First-principles data

r2SCAN+rVV10 gives the reaction Ru(acac)(CO)2* + H2 → RuH(CO)2* + Hacac on TiN(111), with a full layer of O in the places of the next N, and H on one O in three, carrying the product of O-H* + Ru(acac)2(CO)2 → O-Ru(acac)(CO)2* + Hacac (1.62 nm² cell) (remark: the precursor's own reaction is doubtful) a zero-point energy of the transition state less that of the separated reactants of 0.09 eV.
r2SCAN+rVV10 predicts that the reaction Ru(acac)(CO)2* + H2 → RuH(CO)2* + Hacac on methylated amorphous SiO2 (a model of SiOCH), with 2.8 Si-CH3 and 1.4 OH per nm², carrying the product of O-H* + Ru(acac)2(CO)2 → O-Ru(acac)(CO)2* + Hacac (lateral cell area: 1.45 nm²) (remark: one patch of a glass that a learned potential made; the slab may have a lower form) has a zero-point energy of the transition state less that of the separated reactants of 0.11 eV.
r2SCAN+rVV10 gives the reaction N-H* + Mn(EtCp)2 → N-Mn(EtCp)* + EtCpH (Mn(EtCp)2 = bis(ethylcyclopentadienyl)manganese) on amorphous Si$_3$N$_4$, surface groups: 4.3 NH$_2$/nm² + 4.3 NH/nm² (lateral cell area: 1.16 nm²) (remark: one patch of a glass that a learned potential made; the slab has a lower form) a zero-point energy of the transition state less that of the separated reactants of -0.09 eV.